{"formula": "regular As–As bond carrying 2 additional H atoms, near the Al2O3/As-terminated GaAs(001) interface", "case": "1.0 Å below the upper Al2O3/As-terminated GaAs(001) interface (interface 1), in the GaAs", "xc": "HSE06", "remark": "one site in one model; not checked against measurements", "binding energy (positive if bound) relative to 2 separate atoms of interstitial H 7.3 Å into the GaAs (Fermi level at the VBM of GaAs) [eV]": 1.32, "binding energy (positive if bound) relative to 2 separate atoms of interstitial H 7.3 Å into the GaAs (Fermi level at mid-gap of GaAs) [eV]": 2.57, "binding energy (positive if bound) relative to 2 separate atoms of interstitial H 7.3 Å into the GaAs (Fermi level at the CBM of GaAs) [eV]": 2.17}
{"formula": "CH3NCH2(ads) on NiAl(100) with Al termination", "xc": "detailed balance with unit sticking on r²SCAN+rVV10//rev-vdW-DF2", "remark": "the same calculation in rev-vdW-DF2 missed its lab check on binding energies", "log10(kd/s⁻¹) for desorption at 200 °C": -12.3, "log10(kd/s⁻¹) for desorption at 300 °C": -7.0, "log10(kd/s⁻¹) for desorption at 400 °C": -3.4}
{"formula": "(110) surface of aluminum, initially bare, with 17.8 bromine atoms added per square nanometer", "case": "recoil ejection of Br from the surface, outermost Br atom with 1 Br-Al bond to the surface, recoil along the outward surface normal, 0.90 nm² cell, 0 K", "xc": "RPBE on r²SCAN geometries", "remark": "the same calculation in r2SCAN missed its lab check on differences between elements' cohesive energies", "single-point removal energy of neutral Br with no geometry optimization [eV]": 3.28}
{"formula": "baddeleyite (ZrO2)", "case": "silicon–titanium defect pair (Si_{Zr}–Ti_{Zr}), defect charge of 0", "xc": "r2SCAN", "Bader partial charge q on one oxygen atom lying 2.8 Å from the defect center [e]": -1.51, "Bader partial charge q on one oxygen atom lying 2.9 Å from the defect center [e]": -1.30, "Bader partial charge q on one oxygen atom lying 3.2 Å from the defect center [e]": -1.29, "Bader partial charge q on one zirconium atom lying 3.2 Å from the defect center [e]": 2.66, "Bader partial charge q on one oxygen atom lying 3.5 Å from the defect center [e]": -1.32, "Bader partial charge q on one oxygen atom lying 4.0 Å from the defect center [e]": -1.30}
{"formula": "hydrogenated amorphous silicon, with 10% H (modelled as H12Si108)", "case": "one Ar atom, at one cell's bottleneck, in a ring of 11 Si atoms, centred 2.18 Å from the nearest atom of the undisturbed glass, closest contact Ar to Si 2.61 Å", "xc": "r²SCAN+rVV10", "remark": "a learned potential made the glass", "length of the jump through the saddle point [angstrom]": 3.3, "maximum net host-atom displacement Δr_max for the jump [angstrom]": 0.5, "activation energy for that single hop out of the shallower well (coarser computational settings) [eV]": 0.62, "barrier height of that single hop above the lower of its two minima, at coarser numerical settings [eV]": 2.77}
{"formula": "Ni3Si", "sg": "Pm-3m", "case": "dissolved Zn, rich limits set by the pure elements or spontaneous vacancies, ignoring other compounds", "xc": "PBEsol on r²SCAN geometries", "remark": "not checked against measurements", "equilibrium Ea for interstitial diffusion from the ground-state site, Ni-rich [eV]": 5.14, "equilibrium Ea for interstitial diffusion from the ground-state site, Si-rich [eV]": 4.92}
{"formula": "S-substituted reconstructed clean monoclinic HfO2(001), with 2.8 S per nm² on O sites", "case": "recoil ejection of HfS from the surface, collective outward surface-normal recoil of 18.43 eV on HfS with its co-shared ligands, 4 Hf-O, 1 Hf-S and 1 S-Hf substrate bonds, Hf 1.16 Å below the highest atom, 1.06 nm² cell, 0 K, one trajectory, ejecta = kicked atoms and ligands that came along, less those that separated", "xc": "r²SCAN molecular dynamics", "drag-back force on the escaping fragment at 128.03 fs [eV/Å]": 3.21, "drag-back force on the escaping fragment at 161.03 fs [eV/Å]": 0.86, "drag-back force on the escaping fragment at 201.88 fs [eV/Å]": 0.52, "drag-back force on the escaping fragment at 247.37 fs [eV/Å]": 0.37}
{"formula": "orthorhombic Hf0.5Zr0.5O2(100) film on an amorphous SiO2 substrate", "case": "Hf atom (bonded to 6 O at 1.93 to 2.57 Å; 4.6 Å from the defect's centre; 1.4 Å into the orthorhombic Hf0.5Zr0.5O2 from the interface) at an O vacancy with added H (charge +3; 1.4 Å into the amorphous SiO2 from the interface) in a stack", "xc": "HSE06 ΔSCF", "remark": "atoms' shifts narrowly missed their lab check; one small model of the interface; the alloy is an ordered stand-in; includes a wider rearrangement of the stack; atoms move off their sites; the passivant doesn't stay bonded at the defect; the frozen core made Hf's shifts 21% too large in test molecules", "Hf 4f binding energy shift with respect to the same atom without the defect [eV]": 0.49}
{"formula": "Si–O bond-breaking reaction in the etching of SiGe oxide by aqueous H3PO4 with H3O⁺, modeled by the Si(OH)3-OGe(OH)3 cluster", "case": "3 additional explicit water molecules, 1 M preassociated etchant, associative pathway", "xc": "r²SCAN-D4/SMD//B3LYP-D4", "remark": "this method missed its lab check; the change with temperature is unreliable", "lg(k/s⁻¹) per bond from Eyring theory at 80 °C and c(preassociated etchant) = 1 mol/L": 2.7, "lg(k/s⁻¹) per bond from Eyring theory at 160 °C and c(preassociated etchant) = 1 mol/L": 2.4}
{"formula": "zinc-blende Si0.5Ge0.5", "case": "silver incorporated on the silicon sublattice, an ordered alloy, charge -2, spin 1/2, about C1 symmetry, nucleus: Si with 4 Ge at 2.39 to 2.41 Å, 2.39 Å from the atom with the most spin", "xc": "HSE06", "remark": "the isotropic part lacks core polarization", "weakest principal silicon-29 hyperfine coupling [MHz]": -7.49, "intermediate-magnitude principal value of the ²⁹Si hyperfine tensor [MHz]": -9.07, "largest-magnitude principal component of A(²⁹Si) [MHz]": -17.7}
{"formula": "pristine ruthenium (0001) substrate", "case": "Si atom (in C3H9Si; bonded to 3 C, and to 3 Ru of the surface) of the adsorbed product of the step SiMe3(NMe2) → SiMe3* + NMe2*, surface concentration Γ = 0.99 nm⁻²", "xc": "PBEsol ΔSCF on r²SCAN+rVV10 geometries", "remark": "its lab check passed, but had no case like this; the product may have lower forms", "Si 2p3/2 BE (vs. EF, one-point calibration to experiment) [eV]": 99.80}
{"formula": "α-cristobalite SiO2(101) with 4.9 single silanols per nm²", "case": "band of the Si-O stretch of OH bonded to Hf and Si (one mode per cell) at the reacting site before the step O-HfCl(OH)2* + H2O → O-Hf(OH)3* + HCl (earlier: HfCl4 binds at O-H and loses Cl as HCl, then H2O replaces the grafted group's Cl with OH, releasing HCl (twice)), 1.6 nm² cell", "xc": "r²SCAN+rVV10", "avg. bond length (stretching bonds) [angstrom]": 1.673, "bond-projected interatomic force constant in Cartesian coordinates [eV/Å²]": 19.2}
{"formula": "Al(N(CH3)3) adsorbed on Rh(111) precovered with 9.9 AlCl per nm²", "case": "1.01 nm² surface supercell", "xc": "r²SCAN+rVV10//rev-vdW-DF2", "remark": "the same calculation in rev-vdW-DF2 missed its lab check on clean surfaces; the surface itself rearranges; the layer rearranges into a higher form than its reference, and a lower one may exist; an adsorbed state may be short-lived; the slab's lower magnetic state isn't used", "formation energy relative to Al(s), CH4(g), NH3(g) and H2(g) [eV]": 2.31, "ΔE_ads relative to the clean surface (positive = weaker adsorption) [eV]": 2.30}
{"formula": "wurtzite GaN with Sr on 25% of the cation sites and Si on 25% of the cation sites", "case": "stress-free, one quasi-random Ga24Sr12Si12N48 cell", "xc": "r²SCAN+rVV10", "remark": "not checked against measurements", "ε11^S (static, ⊥ c)": 12.72, "κ33 (static, fixed strain)": 15.24}
{"formula": "interstitial Fe atom close to the interface between SiO2 and Si(001) (model no. 2)", "case": "1.5 Å into the Si from interface 1, bonded to 4 O at charge +2, bonded to 6 Si at charge -2", "xc": "HISS", "remark": "one site in one model; includes a wider rearrangement of the stack; the defect moves or rebonds away from this site; a charge may be bound only by the small cell; its depth differs with its charge", "E(+2/+1) − EV, with EV of Si [eV]": 0.30}
{"formula": "cubic AlMo3", "sg": "Pm-3n, No. 223", "case": "silver diffusion via vacancies, substituting for Mo, as a complex with a vacant Mo site", "xc": "r2SCAN", "Bader charge of Ag in the lowest-energy configuration [e]": -0.75, "local magnetic moment on Ag in the most stable configuration [Bohr magnetons]": 0, "defect relaxation volume in the ground state [Å3]": -2.3, "minimum Ag-Al distance in the ground state [angstrom]": 2.62, "minimum Ag-Mo distance in the ground state [angstrom]": 2.80}
{"formula": "gaseous SeHEt", "case": "name: ethylhydridoselenium", "xc": "G0W0@ωB97X-D3(BJ)//ωB97X-D3(BJ)", "remark": "not checked against measurements", "BE of occupied level 8 (levels counted from the highest, degeneracies grouped) [eV]": 20.1, "BE of occupied level 9 (levels counted from the highest, degeneracies grouped) [eV]": 22.3, "BE of occupied level 10 (levels counted from the highest, degeneracies grouped) [eV]": 25.0}
{"formula": "N vacancy near the interface of SiO2 on polar GaN surfaces", "case": "depth 0.7 Å in GaN, interface 2 = N-polar (000-1) GaN meeting SiO2, 3 Ga + 1 Si nearest neighbours", "xc": "HSE06", "remark": "one site in one model; a metastable level; the defect moves or rebonds away from this site; includes a wider rearrangement of the stack; this method missed its lab check", "+3/+2 CTL relative to the GaN VBM [eV]": 2.23, "(+3/+2) charge transition level below the CBM of GaN [eV]": 0.98, "E(+3/+2) − EV, with EV of amorphous SiO2 [eV]": 3.29, "trap depth below the conduction band of amorphous SiO2, +3/+2 transition [eV]": 4.18}
{"formula": "N-decorated O vacancy near the interface of amorphous ZrO2 on amorphous Al2O3", "case": "0.1 Å into the a-Al2O3 from interface 1", "xc": "HSE06", "remark": "one site in one model; this method missed its lab check", "one third of the trace of the 14N hyperfine tensor A, atom with the most spin, charge state +4 [MHz]": 45.6}
{"formula": "(0001) face of β-Si3N4 bearing 6.0 NH2 and 6.0 NH per 100 Å²", "case": "reaction N-Si(SiCl3)(NH2)2* + NH3 → N-Si(NH2)3* + SiHCl3 (co-reactant's ligand exchange; following N-H* + Si2Cl6 → N-Si(SiCl3)Cl2* + HCl and then N-Si(SiCl3)Cl2* + NH3 → N-Si(SiCl3)Cl(NH2)* + HCl and then N-Si(SiCl3)Cl(NH2)* + NH3 → N-Si(SiCl3)(NH2)2* + HCl; the grafted Si is bonded to one NH of the surface; SiCl3 = trichlorosilyl), 1.50 nm² surface cell", "xc": "transition-state theory on HSE06-D3(BJ)//r²SCAN+rVV10 with a ωB97M-V cluster correction", "remark": "r2SCAN+rVV10 missed its lab check on barriers", "log10(k/s⁻¹) from the adsorbed state at 300 °C": 5.0, "log10(k/s⁻¹) from the adsorbed state at 400 °C": 5.8}
{"formula": "amorphous indium gallium zinc oxide with an atomic ratio of In:Ga:Zn = 2:3:1", "case": "O atom (bonded to 3 In and 1 Zn; 2.97 Å from the defect) at an O vacancy (charge 0; the missing O was bonded to 1 In and 2 Ga; nearest metals Ga at 1.7 Å, Ga at 1.8 Å, In at 2.6 Å, In at 3.2 Å and Zn at 3.5 Å)", "xc": "HSE06 on r²SCAN geometries", "remark": "such values missed their lab check; a learned potential made the glass", "¹⁷O quadrupolar coupling constant C_Q [MHz]": 2.41}
{"formula": "wurtzite GaN", "sg": "P63mc", "case": "Mn on Ga's site next to interstitial H, charge 0, spin 5/2, about C3v symmetry", "xc": "HSE06", "total net spin on gallium atoms [electrons]": 0.10, "total net spin on hydrogen atoms [electrons]": 0.11, "total net spin on manganese atoms [electrons]": 4.41, "total net spin on nitrogen atoms [electrons]": 0.38}
{"formula": "Cu(P(CH3)3)Cp adsorbed on Al-terminated θ-CuAl2(001) precovered with 2.7 CH3CH(CH2)CH3 per nm²", "case": "1.83 nm² surface supercell", "xc": "optB88-vdW//rev-vdW-DF2", "remark": "the same calculation in rev-vdW-DF2 missed its lab check on clean surfaces; the search may have missed a lower arrangement of the layer", "formation energy (against Cu(P(CH3)3)Cp(g)) [eV]": -2.09, "ΔE_ads relative to the clean surface (positive = weaker adsorption) [eV]": -0.16}
{"formula": "amorphous indium gallium zinc oxide with an atomic ratio of In:Ga:Zn = 3:2:1", "case": "O atom (bonded to 3 In and 1 Ga; 2.78 Å from the defect) at interstitial H (charge -1; as H on metal; nearest metals In at 1.9 Å, In at 2.2 Å, In at 2.7 Å, In at 2.8 Å and Ga at 2.9 Å)", "xc": "r2SCAN", "remark": "such values missed their lab check; a learned potential made the glass; usually not the lowest form at this charge", "¹⁷O quadrupolar coupling constant C_Q [MHz]": -3.11, "EFG asymmetry parameter η": 0.56}
{"formula": "SiHI2 on Si-terminated TaSi2(10-12) with a preadsorbed CH3 density of 7.9 × 10¹⁴ cm⁻²", "case": "1.53 nm² surface supercell", "xc": "rev-vdW-DF2", "remark": "the surface itself rearranges; the layer has a lower arrangement that the search missed", "minimum adsorbate–surface Si–Ta distance [angstrom]": 2.63, "longest I-Si bond length in the adsorbate [angstrom]": 2.66, "Si–H bond length in the adsorbate [angstrom]": 1.50}
{"formula": "wurtzite AlN", "sg": "P63mc", "case": "Y on Al's site next to Y on Al's site, charge -1, spin 1/2, about Cs symmetry", "xc": "DD-PBE0 on HSE06 geometries", "total net spin on aluminum atoms [electrons]": 0.24, "total net spin on nitrogen atoms [electrons]": 0.28, "total net spin on yttrium atoms [electrons]": 0.47}
{"formula": "rutile TiO2", "case": "ruthenium incorporated on the titanium sublattice, net spin moment: 1 μB for charge -1, 0 μB for charge -2", "xc": "DD-r²SCAN + one-dimensional multiphonon theory with HSE06 coupling", "remark": "depends on the cell's size; other routes probably dominate; such values missed their lab check badly, and real capture can be far faster", "direct non-radiative multiphonon capture cross-section for electrons at 300 K, defect initially in charge state -1 [cm²]": 1.2e-18}
{"formula": "amorphous indium gallium zinc oxide with an atomic ratio of In:Ga:Zn = 4:1:1", "case": "O atom (bonded to 2 In and 2 Zn; 2.21 Å from the defect) at interstitial H (charge -1; as a hydroxyl; nearest metals Zn at 2.3 Å, In at 2.6 Å, In at 2.6 Å, Zn at 2.9 Å and In at 3.0 Å)", "xc": "r2SCAN", "remark": "such values missed their lab check; a learned potential made the glass; it may ionize in a larger cell; metals trap two of the electrons, and in HSE06 such forms are almost never as stable as charge +1", "¹⁷O quadrupolar coupling constant C_Q [MHz]": 1.66, "EFG asymmetry parameter η": 0.53}
{"formula": "nitrogen vacancy with added fluorine near the interface of pseudomorphic Al0.25Ga0.75N on GaN(0001)", "case": "1.6 Å into the Al0.25Ga0.75N from interface 2, the N face, (000-1), of GaN against Al0.25Ga0.75N", "xc": "r2SCAN", "remark": "one site in one model; not checked against measurements", "binding energy (positive if bound) relative to interstitial F 4.5 Å into the Al0.25Ga0.75N (Fermi level at the VBM of GaN) [eV]": 6.82, "binding energy (positive if bound) relative to interstitial F 4.5 Å into the Al0.25Ga0.75N (Fermi level at mid-gap of GaN) [eV]": 4.45, "binding energy (positive if bound) relative to interstitial F 4.5 Å into the Al0.25Ga0.75N (Fermi level at the CBM of GaN) [eV]": 2.89}
{"formula": "reactant complex (RC) of the protolysis SiHCl(OH)2(g) + H2O(g) → SiH(OH)3(g) + HCl(g)", "case": "singlet state", "xc": "ωB97X-D3(BJ)", "separation of the hydrogen and chlorine atoms between which the reaction forms a bond [angstrom]": 4.18, "Mayer bond index of the H-Cl bond that the reaction creates": 0.00}
{"formula": "cubic diamond (C)", "case": "magnesium–vacancy defect pair (Mg_{C}–Vac_{C}), charge -3, spin 1/2, about Ci symmetry, nucleus: C with 4 C at 1.53 to 1.55 Å, 3.86 Å from the atom with the most spin, mean of 2 alike", "xc": "DD-PBE0 on HSE06 geometries", "isotropic ¹³C hyperfine coupling constant [MHz]": 6.91, "b(¹³C) (where A∥ = a + 2b) [MHz]": 1.45, "Voronoi atomic spin population ρ [electrons]": 0.009}
{"formula": "Ge segregant at the O-terminated Rh(111)/SiO2(0001) coincidence interface (SiO2 as α-quartz)", "case": "areal solute density 1/0.81 nm⁻², commensurate 13:4 surface cells, θ = 13.9°, ε(SiO2) = -1.5%, -1.5%", "xc": "RPBE", "remark": "the same calculation in r2SCAN missed its lab check; an idealized interface, with no sites tried inside the SiO2; may depend strongly on the coverage; the fracture surfaces are metastable; the bare oxygen-rich face may have a lower form", "change in ideal work of separation per segregant atom, Rice-Wang thermodynamic model, segregant on the Rh fracture surface (negative if embrittling) [eV]": -0.60}